DFT results

[Ge(C₃H₂O₄)₂(OH)₂]²⁻ in aqueous solution, octahedral, singlet, ligand bound by 4 carboxyl O; ligand, in any protonation state: malonate by ωB97M-V/SMD//B3LYP-D4 with 12 explicit outer waters -> Σq_IAO(outer H2O) -0.53 e
the aqueous cleavage of the Si-Si bond of Si(OH)3-SiF3 (a cluster model of silicon) by HF, 3 further explicit waters, etchant at 1 mol/L, associative path by PBE0-D3(BJ)/SMD//B3LYP-D4 (remark: this method missed its lab check) -> free energy of the pre-reaction complex with respect to the isolated reactants at 25 °C 10.3 kJ mol⁻¹, ΔG‡(TS1) relative to separated reactants (Si–F formation + 2 H transfers, 25 °C) 36.3 kJ mol⁻¹, ΔG of the first intermediate (adduct) vs. separated reactants at 25 °C 14.7 kJ mol⁻¹, ΔG(TS2, Si–Si cleavage) vs. separated reactants at 25 °C 43.6 kJ mol⁻¹, Gibbs free energy of the second intermediate (bond cleaved, new group on the central atom) relative to the separated reactants at 25 °C 10.3 kJ mol⁻¹, Gibbs free energy of the product complex relative to the separated reactants at 25 °C -101.2 kJ mol⁻¹
monoclinic Ga₂O₃, point defect Ni_{Ga}, octahedral Ga site, charge +1 by DFT-HSE06 -> nickel–oxygen distance for the 3 closest oxygen neighbors 1.88 Å, longitudinal force constant ΦL(Ni–O) for the 3 O atoms nearest to Ni 7.9 eV/Å², Ni–O distance (4th nearest O atom) 1.88 Å, Ni–O stretching force constant for the 4th nearest O atom 7.4 eV/Å², 5th to 6th shortest Ni–O interatomic distance 1.93 Å, k_stretch(Ni–O) for the 5th–6th nearest O 5.0 eV/Å²
diffusion of the pair of substitutional Ti and a vacancy on Al sites in bulk CsCl-type IrAl by DFT-r2SCAN (remark: not checked against measurements) -> migration energy barrier 3.67 eV
amorphous In-Zn oxide (In:Zn = 1:1), O atom (bonded to 2 In and 2 Zn at 2.00 to 2.45 Å), defect-free, quenched sample 7 by r2SCAN with semicore states (remark: such values missed their lab check; a learned potential made the glass) -> ¹⁷O QCC (C_Q) 5.25 MHz
(0001) surface of β-Si₃N₄ with 6.0 F/nm² and 6.0 NH/nm², Zr atom (in C6H18N3Zr; bonded to 3 N, and to F of the surface) of reacted Zr(NMe2)4 (split into C6H18FN3Zr (with F from the slab, with no bond to the surface) and C2H6N (on Si)), coverage 0.67 per nm² by PBEsol ΔSCF on r2SCAN+rVV10 geometries (remark: not checked against measurements; other products may be lower; less sure for a transition metal in a compound) -> core-level Zr 3d5/2 binding-energy shift relative to Zr bonded to 4 N in gaseous Zr(NMe2)4 0.78 eV
a single Au adatom on Mo(110) under 1.5% of biaxial compression by transition-state theory on RPBE with r2SCAN+rVV10's prefactor (remark: not checked against measurements; only a scale, as the barrier is under 3 kT) -> hop frequency per pathway in the easiest direction at 400 °C 3.1e+10 s⁻¹
bulk MgCl2 [R-3m], etch reaction MgCl2(s) + 2 CNCH3(g) → MgCl2(CNCH3)2(g) by RPBE//r2SCAN+rVV10 (remark: only r2SCAN+rVV10 has a lab check's verdict) -> overall ΔE per removed atom 0.02 eV
Si at the fcc Al Σ13(510)[001] STGB, 0.82 solute atoms per nm² by DFT-r2SCAN (remark: this method missed its lab check) -> segregation energy at the most stable site, relative to the most stable site in bulk Al (negative = bound) -0.44 eV
am-In₂O₃, O atom (bonded to 4 In at 2.08 to 2.28 Å) (the higher in coupling of 2 such), defect-free, quenched sample 7 by LAK on r2SCAN geometries (remark: such values missed their lab check; a learned potential made the glass) -> ¹⁷O QCC (C_Q) -1.88 MHz
oxidative attack of aqueous H₂O₂, together with HF, on the Ge–Si bond of the SiGe model cluster GeH₂(OH)-SiH₃, 3 further explicit waters, etchant at 1 mol/L, its parts already together, multistep oxidation by r2SCAN-D4/SMD//B3LYP-D4 (remark: this method missed its lab check; the change with temperature is unreliable; ωB97M-V's barriers for Ge and SiGe are far above those from measured etch rates) -> log₁₀(k_TST/s⁻¹) per bond (80 °C, [preassociated etchant] = 1 M) 0.9
O_i near the a-HfO₂/a-SiO₂ interface, 3.4 Å into the amorphous HfO2 from interface 2, bonded to 2 O at charge +2, bonded to 4 Hf at charge -2 by DFT-HSE06 (remark: one site in one model) -> total spin magnetic moment (q = -1) 1 μ_B, shortest interatomic distance from the O atom to a bonded neighbour, Hf, charge state -1 2.105 Å, IAO charge of the O atom, charge state -1 -0.56 e, largest Hirshfeld-projected spin on any one atom, an O atom, charge state -1 0.58 μ_B